{"compound": "tetragonal HoNi4P2", "space_group": "#136", "method": "r2SCAN", "reflectance at 450 nm [%]": 40, "reflectance at 550 nm [%]": 48, "reflectance at 633 nm [%]": 53, "reflectance at 650 nm [%]": 54}
{"compound": "rhombohedral BaMnMo2O8", "space_group": "#148", "method": "r2SCAN+U", "energy above the hull (EAH) [meV per atom]": 81, "crystal density [g/cm3]": 4.79}
{"compound": "monoclinic K2NpPuS4", "space_group": "#10", "system": "237Np Mössbauer spectrum", "method": "r2SCAN+rVV10", "isomer shift (IS) at the Np site relative to NpAl2 [mm/s]": 21}
{"compound": "monoclinic RbK2IBr4", "space_group": "#15", "method": "r2SCAN+rVV10", "formation energy per atom [eV per atom]": -1.44}
{"compound": "V4Si2N", "space_group": "Pbam", "method": "r2SCAN", "Bader partial charge averaged over V sites [e]": 0.93, "Bader partial charge averaged over Si sites [e]": -0.99, "Bader partial charge averaged over N sites [e]": -1.74}
{"compound": "Nd2SiO4Se", "space_group": "Pbcm", "method": "r2SCAN", "Bader partial charge averaged over Nd sites [e]": 2.18, "Bader partial charge averaged over Si sites [e]": 3.30, "Bader partial charge averaged over O sites [e]": -1.60, "Bader partial charge averaged over Se sites [e]": -1.28}
{"compound": "Zr2Fe5SiB2", "space_group": "Pm", "method": "r2SCAN", "ωp [eV]": 1.84, "Fermi velocity vF (rms) [×10⁵ m/s]": 2.02, "electrical resistivity times electron MFP [×10⁻¹⁶ Ω m²]": 36.0, "smallest principal plasma frequency [eV]": 1.05, "largest intraband plasma frequency [eV]": 2.64, "resistivity–mean free path product along the best axis [×10⁻¹⁶ Ω m²]": 20.1}
{"compound": "trigonal AcZnSnH", "space_group": "#156", "method": "r2SCAN", "principal component of the electric field gradient at the actinium site [×10²¹ V/m²]": 9.89, "quadrupole asymmetry parameter for actinium": 0.00, "principal component of the electric field gradient at the zinc site [×10²¹ V/m²]": 2.12, "quadrupole asymmetry parameter for zinc": 0.00, "absolute value of eQV_zz/h at the zinc nucleus [MHz]": 6.24, "maximum zinc nuclear quadrupole resonance (NQR) frequency [MHz]": 1.87}
{"compound": "PaMn2Si2C", "space_group": "P4/mmm", "method": "r2SCAN", "NN Mn–C separation [angstrom]": 2.00, "dNN(Si–Si) [angstrom]": 2.32, "NN Pa–C separation [angstrom]": 2.58}
{"compound": "orthorhombic K2Ni3S4", "space_group": "#70", "method": "r2SCAN+SOC", "Eg (r2SCAN+SOC) [eV]": 0.97}
{"compound": "rhombohedral CuFe2(PO4)3", "space_group": "#167", "method": "r2SCAN+U", "C11 [GPa]": 237, "C12 [GPa]": 120, "C13 [GPa]": 83.5, "C33 [GPa]": 186, "C44 [GPa]": 29.5, "C14 [GPa]": 2.8}
{"compound": "rhombohedral CsZn2MnI8", "space_group": "#148", "method": "r2SCAN+U+rVV10", "ρλ product along the least favorable axis [×10⁻¹⁶ Ω m²]": 169, "spin polarization of the current [%]": 85}